{"compound": "In2AlN3", "space_group": "Immm, orthorhombic", "system": "lattice parameters set to Sc2AlN3 values", "method": "DFT-PBEsol", "shear modulus (Hill average) [GPa]": 157.1, "Young's modulus (Hill average) [GPa]": 398.7, "Poisson's ratio (Hill average)": 0.269, "longitudinal speed of sound in a polycrystal [km/s]": 7.878, "transverse speed of sound in a polycrystal [km/s]": 4.430}